## KNa2TlBrCl3 [Pm]
DFT-PBEsol results
hole effective mass (harmonic mean over directions): 1.287 m0
VRH shear modulus G: 10.43 GPa
VRH-averaged elastic modulus E: 26.97 GPa
highest zone-center phonon frequency of the computed cell: 171.4 cm-1
energy relative to the composition-weighted average of KNa2TlCl4 and KNa2TlBr4 in their P2/m forms: 2.651 meV/atom
VRH Poisson's ratio: 0.293

## HfIn3Ir3Mg3Zr2 [#44]
DFT-r2SCAN results
remark: doubtful
hole effective mass (harmonic mean over directions): 0.545 m0

## H3I3Se3Ti2Zr [#8]
r2SCAN+rVV10 results
hole effective mass (harmonic mean over directions): 0.970 m0

## AgMgNaSiTe4 [#82]
DFT-PBEsol results
remark: doubtful
hole effective mass (harmonic mean over directions): 0.633 m0

## BiCa2K2Sb [#99]
PBEsol+D3(BJ) results
remark: doubtful
hole effective mass (harmonic mean over directions): 2.524 m0

## ordered Mg0.75Zn0.25Cl2 [#5]
DFT-PBEsol results
remark: doubtful
hole effective mass (harmonic mean over directions): 2.068 m0

## HgIn2TeSe3 [Cm]
r2SCAN+D3(BJ) results
remark: doubtful
hole effective mass (harmonic mean over directions): 0.261 m0

## CaS2SeTeZn3 [#25]
DFT-HSE06 results
remark: doubtful
hole effective mass (harmonic mean over directions): 0.452 m0

## LuO4Y [#8]
BLYP results
hole effective mass (harmonic mean over directions): 2.345 m0

## CdZn3S3Se [R3m]
DFT-r2SCAN results
hole effective mass (harmonic mean over directions): 0.367 m0

## ordered Sc0.2Ga0.4Al0.4N [#160]
DFT-r2SCAN results
hole effective mass (harmonic mean over directions): 0.700 m0

## Cl6Li2RbY [#148]
DFT-r2SCAN results
remark: doubtful
hole effective mass (harmonic mean over directions): 1.613 m0

## BGa4Sb5 [#44]
DFT-r2SCAN results
remark: doubtful: the gap is so narrow that the bands may be inverted
hole effective mass (harmonic mean over directions): 0.064 m0

## Sn6S3TeSe2 [Cm]
DFT-HSE06 results
hole effective mass (harmonic mean over directions): 0.134 m0

## NO2SrV [#46]
mBEEF results
hole effective mass (harmonic mean over directions): 1.322 m0

## MgSbSeSI [C2/m]
DFT-PBEsol results
remark: doubtful
hole effective mass (harmonic mean over directions): 0.761 m0

## La2Tl2SSe3 [P3m1]
rMGGAC results
hole effective mass (harmonic mean over directions): 0.410 m0

## LuNa2S3ScSe [#6]
DFT-PBEsol results
hole effective mass (harmonic mean over directions): 0.461 m0
VRH shear modulus G: 33.52 GPa
VRH-averaged elastic modulus E: 82.41 GPa
VRH Poisson's ratio: 0.229
longitudinal wave speed cL in a polycrystal: 4.688 km s⁻¹

## ordered AgAlS0.5Te1.5 [#5]
TASK results
hole effective mass (harmonic mean over directions): 0.425 m0

## LuO3Y [#155]
DFT-r2SCAN results
remark: doubtful
hole effective mass (harmonic mean over directions): 1.774 m0

## GeHfO8Si2 [#71]
DFT-PBEsol results
hole effective mass (harmonic mean over directions): 1.534 m0
VRH shear modulus G: 135.8 GPa
VRH-averaged elastic modulus E: 345.3 GPa
VRH Poisson's ratio: 0.271
longitudinal wave speed cL in a polycrystal: 8.232 km s⁻¹

## H6IrNaPb [#156]
optB88-vdW results
hole effective mass (harmonic mean over directions): 1.052 m0

## AuO2Rb [#12]
PBEsol+D3(BJ) results
hole effective mass (harmonic mean over directions): 1.426 m0

## ordered Mg0.4Cd0.4Hg0.2Te [#160]
PBEsol+U results
hole effective mass (harmonic mean over directions): 0.151 m0